First-principles data

Q: What does DD-PBE0 on HSE06 geometries give for Os replacing Si (Os_Si) in alpha-quartz silicon dioxide (charge +1, spin 1/2, about C2 symmetry, nucleus: Si with 4 O at 1.59 to 1.67 Å, 3.18 Å from the atom with the most spin, mean of 2 alike)?
A: The N↑ − N↓ in the atom's Voronoi cell is 0.002 electrons.

Q: What does HSE06 give for the Au-H pair (Au_Si–H_i) in diamond cubic elemental silicon (Fd-3m) (charge -1, spin 1/2, about C1 symmetry, nucleus: Si with 3 Si at 2.32 to 2.34 Å, 1 H at 2.40 Å and 1 Au at 2.41 Å, 4.08 Å from the atom with the most spin)?
A: The N↑ − N↓ in the atom's Voronoi cell is 0.001 electrons, the spin-up minus spin-down s occupation in the atom's PAW sphere is -0.003 electrons, the p-orbital spin population in the atom's PAW sphere is -0.004 electrons and the d contribution to the site's PAW-sphere spin magnetisation is 0.004 electrons.

Q: What does DD-PBE0 on HSE06 geometries give for the Al-N pair (Al_Hf–N_O) in baddeleyite-type hafnium dioxide (charge -1, spin 1/2, on the O site with 3 Hf at a mean 2.08 Å, about C1 symmetry, nucleus: Hf with 6 O at 2.04 to 2.27 Å and 1 N at 2.20 Å, 2.2 Å from the atom with the most spin) (remark: this charge is never the stable one)?
A: The N↑ − N↓ in the atom's Voronoi cell is -0.005 electrons.

Task: estimate the r²SCAN on HSE06 geometries result for Ni replacing Si (Ni_Si) in 4H-carborundum (4H polytype, charge -2, spin 1, on the hexagonal site of Si, about C3v symmetry, nucleus: C with 3 Si at 1.81 Å and 1 Ni at 2.03 Å, 2.03 Å from the atom with the most spin).
Answer: N↑ − N↓ in the atom's Voronoi cell 0.029 electrons